DFT results

Mn₁₂Ge₅ in I4/m, wavelength: 633, thickness: 10 | r2SCAN | b* 6 | CIE 1976 a,b chroma 6 | flat-surface solar absorptance 48 % | daylight transmittance at a film thickness of 10 nm 27 % | width of the spectral range with hyperbolic behavior 0.00 eV | reflectivity difference ΔR between polarisations at λ = 633 nm 7 points